At the r²SCAN+rVV10//rev-vdW-DF2 level, the reaction Ta(NH2)Cl3* + H* → Ta(NH2)Cl2* + HCl* on N-terminated ε-TaN(10-11) (remark: the same calculation in rev-vdW-DF2 missed its lab check; the saddle is mainly another motion than the bond's breaking; a reactant or product has no intact minimum) shows an activation barrier with respect to the separately adsorbed reactants of 3.31 eV.